Calculated properties

Sn₂Te₃ in R3̄m, #166 by HSE06+D3 → four-phonon scattering rate normalized to the total rate for heat-carrying phonons at 300 K (BTE at the HSE06 level) 8.0 %, Λ50 at 300 K (phonon BTE, HSE06) 13.3 nm
Mn₂Ga₃ in P4/m, #83 by r2SCAN+DMFT at 600 K with a fixed double counting, paramagnetic, with an assumed rate for phonons → dc resistivity ρ at T = 600 K (DMFT) 189 μΩ·cm, thermoelectric power calculated within DMFT at 600 K 0.6 uV/K
Ra10(PO4)6S in P-3 by DFT (r2SCAN) → net spin moment 0.00 μB/atom
In₄PbBi₃ in I4/mcm, #140 by r2SCAN+rVV10, with independent particles → k_film(193 nm) 1.89, thin-film refractive index (n) at λ = 193 nm 0.38
Ag₂ICl₂ in Immm, #71 by Boltzmann equation in r2SCAN → mean relative spectral width of the phonon modes at 300 K from Boltzmann transport theory at the r²SCAN level 9.96 %
HoFeC2 in Amm2 by DFT-PBEsol (remark: 4f moments left out) → maximum atomic magnetic moment μ_max 0.74 μB, saturation magnetic polarisation Js 0.21 T, abs(P(EF)) 25 %, energy gain of the FM state over the most stable alternative spin configuration 13 meV per magnetic atom
MgAl₂Te₂S₂ in R3̄m, #166 by r2SCAN+rVV10, averaged at 300 K → avg. mh* 0.87 mₑ
K2SrMgSb2 in Pmc21 by r2SCAN+rVV10 → net spin moment 0.00 μB/atom
Si5Se6 in R-3m by r2SCAN+D4 → net spin moment 0.00 μB/atom
cubic perovskite strontium zirconium trioxide by PBE0 → calculated Eg^dir 6.02 eV, volumetric mass density 5.32 g cm⁻³, energy relative to the most stable decomposition products 48 meV atom⁻¹; vs experiment: density 5.48 g/cm³ (cubic perovskite, pycnometry)
Ti₃V₂O₉ in C2/c, #15 by Boltzmann equation in r2SCAN+U → proportion of κ_lat due to intermode phonon tunnelling at 300 K (Boltzmann transport, r²SCAN+U) 14.56 %, r2SCAN+U average phonon linewidth-to-frequency ratio at 300 K 2.4 %
Nb₅Si₃B in P6₃/mcm, #193, (101̄2) slab by DFT (r2SCAN) → E_surf 2.38 J/m^2